{"formula": "RbLa2InO5", "sg": "Pnma", "case": "(100) surface", "xc": "r2SCAN", "ionization potential [eV]": 4.83}
{"formula": "Lu2HgSe2S2", "sg": "C2/m, no. 12", "case": "(001) facet", "xc": "r2SCAN+rVV10", "ionization potential [eV]": 6.88}
{"formula": "Ta2O5", "sg": "Fm-3m, no. 225", "case": "(210) facet", "xc": "r2SCAN", "ionization potential [eV]": 7.13}
{"formula": "Lu2O3", "sg": "R-3c, no. 167", "case": "(01-12) facet", "xc": "r2SCAN", "ionization potential [eV]": 4.89}
{"formula": "BaTiO3", "sg": "P63/mmc, no. 194", "case": "(10-10) facet", "xc": "r2SCAN", "ionization potential [eV]": 4.32}
{"formula": "BiScO3", "sg": "R-3", "case": "(0001) surface", "xc": "r2SCAN", "ionization potential [eV]": 4.79}
{"formula": "NaInTe2", "sg": "R-3m", "case": "(10-14) surface", "xc": "r2SCAN+rVV10", "ionization potential [eV]": 5.06}
{"formula": "KLuTe2", "sg": "R-3m, no. 166", "case": "(10-14) facet", "xc": "r2SCAN", "ionization potential [eV]": 4.72}
{"formula": "Sr3Cl2F4", "sg": "I4/mmm, no. 139", "case": "(001) facet", "xc": "r2SCAN", "ionization potential [eV]": 8.05}
{"formula": "Gd3TaO4N2", "sg": "Cmc21, no. 36", "case": "(110) facet", "xc": "r2SCAN", "ionization potential [eV]": 4.74}
{"formula": "SnV2O7", "sg": "Pa-3, no. 205", "case": "(100) facet", "xc": "r2SCAN", "ionization potential [eV]": 8.74}
{"formula": "Ba2BiI", "sg": "R-3m, no. 166", "case": "(0001) facet", "xc": "r2SCAN", "ionization potential [eV]": 4.11}
{"formula": "GeSiH2Cl2", "sg": "Pmmn", "case": "(100) surface", "xc": "r2SCAN", "ionization potential [eV]": 6.08}
{"formula": "K3LuF6", "sg": "Ia-3, no. 206", "case": "(111) facet", "xc": "r2SCAN+rVV10", "ionization potential [eV]": 6.79}
{"formula": "ReN2H", "sg": "R3m, no. 160", "case": "(11-20) facet", "xc": "r2SCAN+rVV10", "ionization potential [eV]": 5.16}
{"formula": "LiCu3BeSi2SeS6", "sg": "Cc, no. 9", "case": "(010) facet", "xc": "r2SCAN", "ionization potential [eV]": 4.37}
{"formula": "Dy2O3", "sg": "Pnma, no. 62", "case": "(100) facet", "xc": "r2SCAN", "remark": "4f levels left out", "ionization potential [eV]": 6.28}
{"formula": "CaPbMgTe3", "sg": "C2/m", "case": "(131) surface", "xc": "r2SCAN", "ionization potential [eV]": 4.90}
{"formula": "RbSrBi", "sg": "P4/nmm, no. 129", "case": "(001) facet", "xc": "r2SCAN+rVV10", "ionization potential [eV]": 2.73}
{"formula": "BeGaAsTe", "sg": "I212121, no. 24", "case": "(102) facet", "xc": "r2SCAN", "ionization potential [eV]": 5.31}
{"formula": "Ba2Ta2O7", "sg": "Fd-3m, no. 227", "case": "(211) facet", "xc": "r2SCAN", "ionization potential [eV]": 4.63}
{"formula": "Li2FeO2", "sg": "C2/m, no. 12", "case": "(001) facet", "xc": "r2SCAN", "ionization potential [eV]": 1.04}
{"formula": "TlBO2", "sg": "P41, no. 76", "case": "(100) facet", "xc": "r2SCAN+rVV10", "ionization potential [eV]": 5.91}
{"formula": "InGaAs2", "sg": "Pmc21", "case": "(110) surface", "xc": "r2SCAN", "ionization potential [eV]": 5.12}